| formula | space group | case | method | remark | result |
|---|---|---|---|---|---|
| amorphous Al2O3 with 7.2 OH per nm² | - | reaction O-H* + MoO2Br2 → O-MoO2Br* + HBr at a full inhibitor layer of acetylacetone (enol) (bound by Hacac + OH* → C5H7O2* + H2O; 3.6 per nm²), less one molecule per cell,, 1.11 nm² cell | HSE06-D3(BJ)//r²SCAN+rVV10 | not checked against measurements; an unconfirmed saddle; one patch of a glass that a learned potential made; the slab has a lower form | apparent activation energy relative to the separated reactants -0.75 eV; activation barrier from the adsorbed state 0.50 eV; shift of the transition-state energy by the inhibitor, inhibited less uninhibited surface, each at its best site 0.41 eV |
| bare Ru(0001) | - | reaction Hf(OiPr)4 → C12H27HfO4* + H* (by C-H scission; Hf(OiPr)4 = tetraisopropoxohafnium) at a full inhibitor layer of butanethiol (bound by BuSH → C4H9S* + ½ H2; 5.7 per nm²), less one molecule per cell,, 1.57 nm² cell | r²SCAN+rVV10 | an unconfirmed saddle | r‡(C–H) for the reacting atoms 1.64 Å; r‡(H–Ru) for the reacting atoms 2.31 Å; r‡(C–Ru) for the reacting atoms 2.34 Å |
| amorphous InGaZnO4 generated with a cooling rate of 3 K/ps | - | O atom (bonded to 1 In and 2 Ga; 3.59 Å from the defect) at interstitial H (charge -1; as a hydroxyl; nearest metals Zn at 2.3 Å, Ga at 2.3 Å, In at 2.5 Å, Ga at 2.8 Å and In at 2.8 Å) | r2SCAN | not checked against measurements; a learned potential made the glass; it may ionize in a larger cell; metals trap two of the electrons, and in HSE06 such forms are almost never as stable as charge +1; without the cell's charged background, about 0.2 eV higher per unit of positive charge; with the core hole its sign may differ | initial-state O 1s core-level shift (CLS) from the mean O binding energy in the defect-free film 0.16 eV; initial-state O 1s core-level binding energy shift relative to the same atom in the defect-free structure 0.03 eV |
| a 4-atom Rh cluster on Ir(111) | - | unreacted with the surface | PBEsol | the same calculation in r2SCAN+rVV10 missed its lab check; a larger cell may hold a lower, longer shape | energy of the heaped or upright form less the flat-lying form 1.18 eV |
| amorphous HfO2 with 6.7 OH groups/nm² | - | O atom (bonded to C, and to Hf of the surface) of intact adsorbed acetic acid, adsorbate coverage of 0.84 per nm² | PBEsol ΔSCF on r²SCAN+rVV10 geometries | its lab check passed, but had no case like this; one small patch, and a learned potential made the glass | binding energy E_b of the oxygen 1s level with respect to the vacuum level of the surface without adsorbates (calibrated to one measured line) 537.29 eV; ΔE_B(O 1s) relative to the substrate line 2.78 eV |
| amorphous In-Ga-Zn-O (In:Ga:Zn = 4:2:3) | - | O atom (bonded to 2 In, 1 Ga and 1 Zn; 3.25 Å from the defect) at an O vacancy holding one H (charge -1; as H on metal; the missing O was bonded to 1 In, 1 Ga and 2 Zn; nearest metals Zn at 1.6 Å, In at 2.0 Å, In at 2.2 Å, Zn at 2.3 Å and Ga at 3.0 Å) | r2SCAN | not checked against measurements; a learned potential made the glass; it may ionize in a larger cell; metals trap two of the electrons, and in HSE06 such forms are almost never as stable as charge +1; without the cell's charged background, about 0.2 eV higher per unit of positive charge; with the core hole its sign may differ | initial-state O 1s core-level shift (CLS) from the mean O binding energy in the defect-free film 0.46 eV; initial-state O 1s core-level binding energy shift relative to the same atom in the defect-free structure -0.20 eV |
| NiCl2(10-14) | - | reaction Ni* + 2 Cl* + 2 H2O(g) → Ni vacancy + Ni(OH)2(g) + 2 HCl(g) at a top Ni atom (originally bonded to 5 Cl), surface area of 1.44 nm² per cell | RPBE//r²SCAN+rVV10 | r2SCAN+rVV10 missed its lab check on which materials etch | overall energy of reaction per atom etched 2.94 eV |
| 2H-MoS2 | P63/mmc | interstitial N, in the growth that favours it most, with chemical potentials relative to the elements of -1.03 eV for N | r²SCAN+rVV10 with HSE06 band edges | a lower state may be missing; not checked against measurements | formation energy E_f of the defect with charge +1 for a Fermi level at the top of the valence band 3.72 eV; formation energy E_f of the defect with charge 0 for a Fermi level at the top of the valence band 3.64 eV; formation energy E_f of the defect with charge -1 for a Fermi level at the top of the valence band 4.31 eV; defect formation energy with E_F halfway between the VBM and CBM 3.57 eV |
| O-doped GaAs (F-43m, 6.25% of As sites substituted, 1.4×10²¹ cm⁻³) | - | neutral dopants on a regular lattice, r2SCAN cell of the dopant-free crystal, SOC off | r2SCAN | not checked against measurements; its carriers are neither clearly free nor bound | dopant-induced VB edge shift (host-core reference) -0.158 eV; unfolded spectral weight of the valence band maximum 84 %; O character at the top of the valence band 2.2 % |
| HZO | Pc | titanium substituting for hafnium, polar orthorhombic phase, Hf and Zr in alternate (001) planes, charge +2, spin 1, about C1 symmetry, nucleus: O with 1 Ti at 1.90 Å, 1 Zr at 2.25 Å and 1 Hf at 2.53 Å, 2.75 Å from the atom with the most spin | HSE06 | a lower, rearranged state exists | isotropic hyperfine interaction with the oxygen-17 nucleus -25.3 MHz; oxygen-17 anisotropic hyperfine constant b, defined by A∥ = a + 2b -37.5 MHz; ¹⁷O quadrupolar coupling constant C_Q -7.08 MHz; η 0.46; atomic spin population (Voronoi partitioning) 0.477 electrons; integrated s spin density inside the atomic PAW sphere 0.010 electrons |
| gaseous ZnC18H36N2S4, the monomer of Zn2(C9H18NS2)4 (C9H18NS2 has SMILES CCCCN(CCCC)C(=S)[S-]) | - | from the crystal with space group P21/c, 4 formula units per primitive cell, an ordered model of a disordered crystal | rev-vdW-DF2 | - | permanent electric dipole moment (μ) 0.00 D |
| molecule of C3H7NO2 in an aqueous environment | - | singlet, protonated at amine N; ligand, in any protonation state: L-alaninate | B3LYP-D4/C-PCM with no outer waters | - | maximum harmonic vibrational wavenumber 3505 1/cm |